Simulation summary

1. Li2SiO3 [Cmc21], (110) surface, 14.0 Å film: r2SCAN+D3(BJ) (remark: doubtful: it includes the strain energy of another functional's geometry) E$_{surf}$ 1.3 J m-2
2. Hf4S7Se [Cm], sheet, 1 layer: HSE06+D3(BJ) calculated direct band gap 1.918 eV, harmonic mean of the directional hole effective masses 0.253 m₀
3. Y-Ni-Zn compound Y$_{2}$NiZn [Fm$\bar{3}$m], (110) face, d$_{slab}$ = 4.8 Å: LDA (remark: doubtful: it includes the strain energy of another functional's geometry) E$_{surf}$ 1.4 J m-2
4. nickel silver silicide Ni$_{2}$AgSi, slab cut parallel to the (110) plane, thickness ≈ 8 Å, indices referred to the ordered cell, Au substituted for the outermost Ag: optB86b-vdW D(E) averaged from about 0.2 eV below to about 0.2 eV above E$_{F}$ 0.498 states/eV per atom